DFT results

| Formula | Space group | System | Method | Remark | Result |
|---|---|---|---|---|---|
| NbZrO4 | P4/mmm | - | LDA | - | density of states N(E) averaged over approximately E_F ± 0.2 eV 0.709 states/eV per atom |
| HfTaC2 | R-3m | - | r2SCAN | - | density of states N(E) averaged over approximately E_F ± 0.2 eV 0.265 states/eV per atom; average v_F 7.890 10⁵ m/s |
| TiW2B6 | R-3m | at the lattice parameters of TiMn2B6 | PBEsol | - | density of states N(E) averaged over approximately E_F ± 0.2 eV 0.374 states/eV per atom |
| TaSi2CGe2 | Imm2 | - | PBEsol | - | density of states N(E) averaged over approximately E_F ± 0.2 eV 0.326 states/eV per atom |
| MnNi2Si | Fm-3m | - | PBEsol | - | density of states N(E) averaged over approximately E_F ± 0.2 eV 0.691 states/eV per atom; average v_F 3.853 10⁵ m/s; spin polarisation near the Fermi level -29.71 %; max. atomic spin moment m_s 3.111 Bohr magnetons |
| PdAsSe | Immm | at a pressure of 5 GPa | rev-vdW-DF2 | - | density of states N(E) averaged over approximately E_F ± 0.2 eV 0.556 states/eV per atom |
| InS | Fm-3m | - | PBE | - | density of states N(E) averaged over approximately E_F ± 0.2 eV 0.485 states/eV per atom |
| ZrHfN2 | R-3m | - | r2SCAN | - | density of states N(E) averaged over approximately E_F ± 0.2 eV 0.305 states/eV per atom; average v_F 8.791 10⁵ m/s |
| SnCdSeTe | P4mm | - | LDA | doubtful | density of states N(E) averaged over approximately E_F ± 0.2 eV 0.224 states/eV per atom; average v_F 6.153 10⁵ m/s |
| CoPtGeSi | Pmn21 | at the lattice parameters of CoNiGeSi | TPSS | - | density of states N(E) averaged over approximately E_F ± 0.2 eV 0.229 states/eV per atom |
| Ti2P2As3I3 | Cm | uniaxial [010] strain of -1.5% | PBE | - | density of states N(E) averaged over approximately E_F ± 0.2 eV 0.387 states/eV per atom |
| PdIr | R-3m | ε_biax = +1.2% in the (0001) plane | PBE | doubtful: the average over energy may be far from the value at the Fermi level itself, and can even change the other way | density of states N(E) averaged over approximately E_F ± 0.2 eV 1.269 states/eV per atom |
| CrTaC2 | P4/mmm | - | revPBE | - | density of states N(E) averaged over approximately E_F ± 0.2 eV 0.467 states/eV per atom; average v_F 3.518 10⁵ m/s; spin polarisation near the Fermi level 43.55 %; Hill-averaged shear modulus G_H 180.2 GPa; aggregate Young's modulus Y (VRH) 440.0 GPa; stiffness matrix element C11 519.6 GPa |
| BaEuNi4P4 | C2/m | - | PBEsol | - | density of states N(E) averaged over approximately E_F ± 0.2 eV 0.881 states/eV per atom; spin polarisation near the Fermi level 17.17 %; max. atomic spin moment m_s 6.491 Bohr magnetons |
| Pb2AsF | Pmmn | - | rSCAN | doubtful | density of states N(E) averaged over approximately E_F ± 0.2 eV 0.065 states/eV per atom |
| Sr2IrO2S2 | Imm2 | - | PBE | - | density of states N(E) averaged over approximately E_F ± 0.2 eV 0.498 states/eV per atom; spin polarisation near the Fermi level 2.22 %; max. atomic spin moment m_s 0.158 Bohr magnetons |
| TiHfCN | P4/mmm | ε_biax = +1.5% in the (001) plane | PBEsol | - | density of states N(E) averaged over approximately E_F ± 0.2 eV 0.300 states/eV per atom; average v_F 6.590 10⁵ m/s |
| Cu | Fm-3m | - | revPBE | - | density of states N(E) averaged over approximately E_F ± 0.2 eV 0.308 states/eV per atom; average v_F 10.74 10⁵ m/s |
| SiGe | P63/mmc | - | r2SCAN+SOC | - | density of states N(E) averaged over approximately E_F ± 0.2 eV 0.335 states/eV per atom |
| Pt3PdGe2Si2 | Pm | uniaxial [100] strain of -0.8% | r2SCAN | - | density of states N(E) averaged over approximately E_F ± 0.2 eV 0.235 states/eV per atom; strain energy E_s 0.511 meV atom⁻¹; axial stress under uniaxial loading (tensile positive) -1.369 GPa |
| Pd2NiSi6 | P-3m1 | at the lattice parameters of Co2NiSi6 | LAK | - | density of states N(E) averaged over approximately E_F ± 0.2 eV 0.252 states/eV per atom |
| ScNiO3 | P4mm | - | PBEsol | doubtful | density of states N(E) averaged over approximately E_F ± 0.2 eV 0.310 states/eV per atom |
| SrCu2As2 | P-3m1 | +2.4% biaxial strain in (0001), no Poisson relaxation | PBEsol | - | density of states N(E) averaged over approximately E_F ± 0.2 eV 0.737 states/eV per atom; strain energy E_s 9.955 meV atom⁻¹; ⟨σ_∥⟩ (tension positive) 3.178 GPa |
| ZrTiGe2 | Pmma | under +4.5% shear between [010] and [001] | PBE | - | density of states N(E) averaged over approximately E_F ± 0.2 eV 0.489 states/eV per atom; strain energy E_s 3.065 meV atom⁻¹; stress in shear 1.168 GPa |